First-principles data

At the r²SCAN+U level, BaFe2F8 (C2) shows a maximum spin moment within an atomic sphere of 4.03 μ_B, a mean spin splitting ⟨ΔEs⟩ of the filled bands (topmost 1 eV) of 0.036 eV, a splitting between spin-up and spin-down bands averaged over the bottom 1 eV of empty states of 0.019 eV and an altermagnetic stabilisation energy, min E_other − min EAM of 0.4 meV per magnetic atom.